DFT results

According to PBEsol+SOC, Mg2Si2P2SbAs in P1, #1 (remark: doubtful: it includes the strain energy of another functional's geometry) has an E_mix (ref. MgSiPAs and MgSiPSb, both Cc) of 8.267 meV/atom.